When Mn on In's site in zinc-blende InP (F-43m) (charge -1, spin 5/2, about Td symmetry, nucleus: P with 1 Mn at 2.48 Å and 3 In at 2.54 Å, 2.48 Å from the atom with the most spin, mean of 4 alike) is calculated with HSE (remark: the isotropic part lacks core polarization), the weakest principal phosphorus-31 hyperfine coupling is 4.97 MHz, the intermediate-magnitude principal value of the ³¹P hyperfine tensor is 4.97 MHz and the ³¹P HFC A$_{zz}$ (principal value of largest magnitude) is 5.22 MHz.